Computed values

2H-WTe$_2$ (+1.5% [11-20] uniaxial strain, lateral dimensions fixed) was studied in r²SCAN+rVV10 (remark: doubtful), where its onset of strong absorption (10 per μm) equals 1.403 eV.
Sr2Ca2AsBiO [I4mm] (+3% biaxial strain in the (110) plane) was studied in DFT (r2SCAN), where its onset of strong absorption (10 per μm) equals 2.257 eV, its reflectance at 589 nm equals 30.02 %, its refractive index at 589 nm equals 3.394, its refractive index at 193 nm equals 1.243 and its extinction coefficient at 193 nm equals 1.685.
Ruddlesden–Popper K3Cd2F7 [I4/mmm] was studied in GW (G₀W₀@HSE06), where its onset of strong absorption (10 per μm) equals 9.478 eV, its reflectance at 589 nm equals 2.373 %, its refractive index at 589 nm equals 1.364, its extinction coefficient at 589 nm equals 0.000, its refractive index at 193 nm equals 1.422 and its extinction coefficient at 193 nm equals 0.000.
Within DFT (r2SCAN), CaSeF$_6$ [C2/m, #12] is found to have an onset of strong absorption (10 per μm) of 5.065 eV, a reflectance at 589 nm of 5.929 %, a refractive index at 589 nm of 1.644, an extinction coefficient at 589 nm of 0.000, a refractive index at 193 nm of 1.169 and an extinction coefficient at 193 nm of 0.000.